We ran rev-vdW-DF2 on a bilayer of PtSSe (S-Pt-Se from the bottom) on H-MoTe2 midway between AbA BcA and AbA CaB stacking (registry given bottom first, anions in caps, strained to a shared lattice constant a) (remark: not checked against measurements) and found that its electrostatic potential offset between vacuum plateaus (top minus bottom) is 309.8 mV. When Si in place of one Al atom in the top plane of the Al/Ir-terminated IrAl(110) surface is calculated with RPBE on rescaled rev-vdW-DF2 geometries (remark: the same calculation in rev-vdW-DF2 missed its lab check on pure metals), the reaction energy ΔE for host + Si(s) → Si-substituted host + Al(s) is 0.38 eV and the segregation energy ΔE_seg referenced to a like site 4.4 Å beneath the surface (negative values favour this site) is -0.55 eV. When the aqueous cleavage of the Si-O bond of Si(OH)3-OCH3 (a cluster model of deposited SiO2) by F⁻ (3 additional explicit water molecules, 1 M etchant, associative mechanism) is calculated with LC-ωPBE-D3(BJ)/SMD//B3LYP-D4 (remark: this method missed its lab check), the Gibbs energy of activation at 25 °C taken as the largest increase from the reactants or any preceding minimum is 78.9 kJ/mol and the common logarithm of the transition-state theory (TST) rate per bond per second in 1 molar etchant at 25 °C is -1.0. We ran r2SCAN+rVV10 on InMe3 adsorbed on bare Ti(0001) (coverage 0.84 per nm², intact) (remark: partly dissociated, with a bond stretched by over 18%; may include a change of the slab's magnetic state; the slab's magnetism is unchecked; the slab's magnetism is probably much exaggerated; at best metastable, as a reacted form is lower in r2SCAN+rVV10; some Bader basins are ill defined) and found that its Bader net charge on the adsorbed molecule or its fragments is -1.20 e.